First-principles data

[HSE06] MgCN2 (No. 194): ΔEf = -0.64 eV per atom; vs expt.: MgCN2 (R-3m): formation enthalpy -60.3 kcal/mol (298 K)